Crystal & Case & Method & Remark & A$_{iso}$(⁶⁹Ga) [MHz] & ⁶⁹Ga hyperfine tensor eigenvalue closest to zero [MHz] & Principal ⁶⁹Ga HFCC (middle in magnitude) [MHz] & Gallium-69 principal hyperfine parameter A of largest magnitude [MHz] \\
\hline
amorphous-phase Ga$_{2}$O$_{3}$ & Ga atom (neighbours O at 1.85, 1.88, 1.90 and 1.97 Å; nearest metal Ga at 2.71 Å; 1.87 Å from the defect) at an O vacancy (charge +1; the missing O was bonded to 3 Ga; nearest metals Ga at 1.8 Å, Ga at 1.9 Å, Ga at 2.6 Å, Ga at 3.1 Å and Ga at 3.5 Å) & LAK on r2SCAN geometries & not checked against measurements; a learned potential made the glass; the isotropic part lacks core polarization; this form is never the stable one in HSE06 & 324 & 301 & 304 & 367 \\